1. (11-20)-oriented SrPdF6 surface (space group R-3m), film thickness 10.9 Å: r2SCAN+rVV10 surface energy per unit area 0.38 J m⁻²
2. (101)-oriented La5Cu4Zn surface (space group P4/mmm), film thickness 7.1 Å: PET-OMat-S (machine-learned potential) surface energy per unit area 0.84 J m⁻²
3. (110)-oriented La2PdGa surface (space group P4/mmm), film thickness 10.3 Å: r²SCAN surface energy per unit area 0.80 J m⁻²
4. Ca3Pt2Au (space group Cmmm), (100) surface, 4.9 Å film: GGA-PBEsol surface energy per unit area 0.70 J m⁻²
5. (110)-oriented Hf2RuZn surface (space group P4/mmm), film thickness 6.8 Å: PET-MAD-S 1.6 (machine-learned potential) surface energy per unit area 1.89 J m⁻²
6. (010)-oriented Co6Al5Ge surface (space group Cmmm), film thickness 6.0 Å: GGA-PBEsol surface energy per unit area 2.21 J m⁻²
7. (100)-oriented Hf2TaMoSi2 surface (space group Pmn21), film thickness 5.3 Å: GGA-PBEsol surface energy per unit area 2.94 J m⁻²
8. (001)-oriented Ti2GeO6 surface (space group C2/c), film thickness 10.1 Å: SG4 (remark: doubtful: it includes the strain energy of another functional's geometry) surface energy per unit area 1.10 J m⁻²
9. (100)-oriented Ga2Al3O8 surface (space group C2/m), film thickness 13.5 Å: r²SCAN surface energy per unit area 1.19 J m⁻²
10. Pd2Te2SeS (space group P21), (100) surface, 6.1 Å film: r²SCAN (remark: doubtful: it includes the strain energy of another functional's geometry) surface energy per unit area 0.19 J m⁻²
11. ScPdSi (space group Pnma), (001) surface, 3.7 Å film: r²SCAN surface energy per unit area 1.70 J m⁻²
12. MoIr2Al (space group P4/mmm), (110) surface, 6.0 Å film: PET-OMAD-S (machine-learned potential) surface energy per unit area 2.95 J m⁻²
13. (110)-oriented MgZrIrIn surface (space group F-43m), film thickness 6.9 Å: SCAN+rVV10 (remark: doubtful: it includes the strain energy of another functional's geometry) surface energy per unit area 1.74 J m⁻²
14. NbCr (space group Pm-3m), (110) surface, 6.5 Å film: LDA (remark: doubtful: it includes the strain energy of another functional's geometry) surface energy per unit area 3.20 J m⁻²
15. AgCuAl4 (space group P3m1), (11-20) surface, 8.5 Å film: r2SCAN+rVV10 surface energy per unit area 1.29 J m⁻²
16. (101)-oriented ScMo2Al4 surface (space group I4/mmm), film thickness 12.3 Å: SG4 (remark: doubtful: it includes the strain energy of another functional's geometry) surface energy per unit area 2.04 J m⁻²